Computed values

We ran r2SCAN on BaRuNi3O8 [R-3m] and found that its E_f is -1.42 eV per atom.

We ran r2SCAN+D3(BJ) on SbSe₂ [P3̄m1, trigonal] and found that its E_f is -0.19 eV per atom.

We ran HSE06 on K3ClBr2 [P-3m1] and found that its E_f is -1.98 eV per atom.

We ran optPBE-vdW on Sr2LaO3F [P4/nmm] (remark: doubtful: it includes the strain energy of another functional's geometry) and found that its E_f is -3.24 eV per atom.

When Fe3Si4 [C2/m] (spins ferromagnetic) is calculated with LDA (remark: doubtful: it includes the strain energy of another functional's geometry), the E_f is -0.31 eV per atom.

When Sb₂CuTe₄ [P3m1, trigonal] is calculated with LDA, the E_f is 0.12 eV per atom.

When Ti₄RuAu [P4/mmm, tetragonal] is calculated with optPBE-vdW, the E_f is -0.44 eV per atom.

When GdIn₂ [P6/mmm, hexagonal] is calculated with SCAN+rVV10, the E_f is -0.59 eV per atom.

We ran AM05 on Mg4NiSTe4 [I-4] (remark: doubtful: it includes the strain energy of another functional's geometry) and found that its E_f is -0.63 eV per atom.

We ran AM05 on Co₈Ge [I4/mmm, tetragonal] (remark: doubtful: it includes the strain energy of another functional's geometry) and found that its E_f is -0.02 eV per atom.

When NiRhCu₃ [Imm2, orthorhombic] is calculated with PBEsol, the E_f is 0.04 eV per atom.

We ran HSE06 on Re₃ZrS₄Te₄ [R3m, rhombohedral] (remark: doubtful: it includes the strain energy of another functional's geometry) and found that its E_f is -0.60 eV per atom.

When quadruple perovskite SrCu₃Sn₄O₁₂ is calculated with LDA (remark: doubtful: it includes the strain energy of another functional's geometry), the E_f is -1.75 eV per atom.

We ran rSCAN on Ti₃Ru₂Ir [I4/mmm, tetragonal] (I4/mmm atomic arrangement with 67% mixed pairs) (remark: doubtful: it includes the strain energy of another functional's geometry) and found that its E_f is -0.87 eV per atom.

When HfSi3C4 [Amm2] is calculated with PBEsol, the E_f is -0.05 eV per atom.

When Nb₃Cr₂ [P4/mmm, tetragonal] is calculated with WC (remark: doubtful: it includes the strain energy of another functional's geometry), the E_f is 0.07 eV per atom.